At the AM05+U+SOC level, CoSiSO2 [Pmc21] (at 4 GPa) shows a largest local spin magnetic moment μ_spin of 2.533 μB and a max. abs. orbital moment on a single atom of 0.138 μB.
According to TPSSh, CoP2O6 [P-31m] (remark: not the ground state) has a largest local spin magnetic moment μ_spin of 2.727 μB.
According to PBEsol+SOC, rhombohedral IrNaF6 [R-3m, No. 166] has a largest local spin magnetic moment μ_spin of 0.557 μB and a max. abs. orbital moment on a single atom of 0.187 μB.
At the HISS level, orthorhombic FeSr2O3 [Immm, No. 71] shows a largest local spin magnetic moment μ_spin of 3.537 μB. As measured, FeSr2O3 (phase not stated) has an ordered moment of 3.1 μB (for Fe).